- Ni2MnFe [Pmmm], 3 + 3 superlattice: MEAM (force field) volume per atom 12 Å³ per atom
- orthorhombic HfTaSi [Pnma, orthorhombic]: AM05 DOS within ~0.4 eV of EF 0.545 states/eV per atom
- Cd2TeSSe4 [C2/m], 2 + 2 superlattice: DFT (r2SCAN) Te–neighbour distance averaged over the 4 closest atoms 2.802 Å, S–neighbour distance averaged over the 4 closest atoms 2.574 Å
- orthorhombic NbPtSi [Pnma, orthorhombic]: DFT-PBEsol enthalpy of formation -0.9 eV atom⁻¹